Calculations on a two-dimensional crystal of VReS₄ with GLLB-SC yield a hole mass (harmonic mean over directions) of 2.993 m_e.
Calculations on Al₄P₃As (Pm) with PBEsol yield a hole mass (harmonic mean over directions) of 0.385 m_e, a shear modulus (Hill average) of 42.48 GPa, a Young's modulus (Hill average) of 108.9 GPa, a Poisson's ratio (Hill average) of 0.281 and a Vickers hardness (empirical estimate) of 6.414 GPa.
Calculations on SrSnMoO₆ (P312) with PBE (remark: doubtful) yield a hole mass (harmonic mean over directions) of 7.745 m_e.
With r2SCAN+D3(BJ), we obtain for demicheleite-(Cl) (bismuth sulfochloride) (Pnma) ((001) biaxial strain, ε∥ = +1%, ε⊥ = 0) a hole mass (harmonic mean over directions) of 0.894 m_e, an energy relative to the unstrained cell of 0.817 meV/atom and a mean in-plane stress, positive in tension of 0.651 GPa.
Calculations on BaSnO₂ (P4/nmm) (in the unit cell of PbSnO₂) with rev-vdW-DF2 yield a hole mass (harmonic mean over directions) of 0.720 m_e, an elastic constant C11 of 73.02 GPa, an elastic constant C12 of 76.64 GPa, an elastic constant C13 of 33.01 GPa and an elastic constant C33 of 29.68 GPa.
With r2SCAN, we obtain for Ca₂ZnO₂Cl₂ (I4/mmm) (pressure: 10 GPa) a hole mass (harmonic mean over directions) of 0.696 m_e.
With PBEsol, we obtain for GeSi₅C₆ (P3m1) (in the unit cell of SnSi₅C₆) a hole mass (harmonic mean over directions) of 0.572 m_e.
Calculations on GeSiO₄ (P321) (-0.8% (0001) biaxial strain) with PBE (remark: doubtful) yield a hole mass (harmonic mean over directions) of 2.204 m_e.
With PBE+D3(BJ), we obtain for SrCa₂F₆ (P3̄m1) a hole mass (harmonic mean over directions) of 2.422 m_e.
Calculations on SrBaTi₂O₆ (P4/mmm) (-2% (001) biaxial strain) with PBEsol (remark: doubtful) yield a hole mass (harmonic mean over directions) of 1.152 m_e and an energy relative to the unstrained cell of 12.13 meV/atom.
Calculations on YIn₄N₅ (I4/m) ((001) biaxial strain, ε∥ = +1.5%, ε⊥ = 0) with PBEsol yield a hole mass (harmonic mean over directions) of 0.553 m_e, an energy relative to the unstrained cell of 6.831 meV/atom and a mean in-plane stress, positive in tension of 5.664 GPa.
Calculations on MgZnSiO₄ (Imma) with PW91 (remark: doubtful) yield a hole mass (harmonic mean over directions) of 2.250 m_e.
With PBE+D3, we obtain for LuF₃ (lutetium fluoride) (P3̄c1) (uniaxial [0001] strain of +2.4%) (remark: doubtful) a hole mass (harmonic mean over directions) of 3.220 m_e.
With vdW-DF, we obtain for KAgCl₂ (potassium dichloroargentate) (P4/mmm) (remark: doubtful) a hole mass (harmonic mean over directions) of 1.013 m_e.
Calculations on Mn2P2S3Se3 (Cm) with LDA (remark: doubtful) yield a hole mass (harmonic mean over directions) of 0.849 m_e.
Calculations on HfZrSn₂Se₈ (C2) (-1% (010) biaxial strain) with PBEsol (remark: doubtful) yield a hole mass (harmonic mean over directions) of 0.631 m_e.
With LDA, we obtain for In₂GaAlO₆ (Cm) (-3.6% (100) biaxial strain) (remark: doubtful) a hole mass (harmonic mean over directions) of 1.555 m_e.
With PBE+D3(BJ), we obtain for Al₄Se₃S (P3m1) (+3% (0001) biaxial strain) a hole mass (harmonic mean over directions) of 0.432 m_e, an energy relative to the unstrained cell of 14.58 meV/atom and a mean in-plane stress, positive in tension of 3.184 GPa.
With LAK, we obtain for Zn2SnO4 (Pbam) (remark: doubtful) a hole mass (harmonic mean over directions) of 2.346 m_e.
With r2SCAN, we obtain for rocksalt strontium sulfide (uniaxial [001] strain of +2%) a hole mass (harmonic mean over directions) of 0.570 m_e, an energy relative to the unstrained cell of 3.594 meV/atom and a uniaxial stress, positive in tension of 2.008 GPa.
Calculations on B₂Nb₂SO₇ (Cm) (-3% (010) biaxial strain) with PBE yield a hole mass (harmonic mean over directions) of 1.311 m_e, an energy relative to the unstrained cell of 26.47 meV/atom and a mean in-plane stress, positive in tension of -14.27 GPa.
With PBE, we obtain for Sr₂TiSnO₆ (I4/m) (in the unit cell of Sr₂ZrSnO₆) (remark: doubtful) a hole mass (harmonic mean over directions) of 1.780 m_e.
With r2SCAN, we obtain for InSc₂BN₄ (Cm) (-0.75% (010) biaxial strain) a hole mass (harmonic mean over directions) of 1.229 m_e.
With optB86b-vdW, we obtain for SnPtS₂Se₂ (Pm) a hole mass (harmonic mean over directions) of 0.366 m_e.
Calculations on WO₃ (tungsten(VI) oxide) (Cmcm) with PBE (remark: doubtful) yield a hole mass (harmonic mean over directions) of 1.649 m_e.
With r2SCAN+rVV10, we obtain for PbZnS2 (P-6m2) (remark: doubtful) a hole mass (harmonic mean over directions) of 1.327 m_e.
With PBE, we obtain for Ba₃SrZr₂Pb₂O₁₂ (I4mm) (remark: doubtful) a hole mass (harmonic mean over directions) of 1.102 m_e.
Calculations on Al₃PAs₂ (Cc) with PBE yield a hole mass (harmonic mean over directions) of 0.271 m_e, a shear modulus (Hill average) of 42.17 GPa, a Young's modulus (Hill average) of 105.9 GPa, a highest zone-centre vibration of the computed cell of 407.0 cm⁻¹ and an energy relative to the Imm2 order of -0.480 meV/atom.
With LDA, we obtain for CuSbBr₄ (P2/m) (remark: doubtful) a hole mass (harmonic mean over directions) of 0.963 m_e.
With GLLB-SC, we obtain for Li₂TaNbO₆ (R3) (pressure: 6 GPa) a hole mass (harmonic mean over directions) of 3.499 m_e.
With PBEsol, we obtain for Rb₂SBr₃I₃ (R3m) (applied [0001]–[11̄00] shear of +4.5%) (remark: doubtful) a hole mass (harmonic mean over directions) of 0.784 m_e.
With r2SCAN, we obtain for SnSiO4 (C2) (remark: doubtful) a hole mass (harmonic mean over directions) of 8.001 m_e.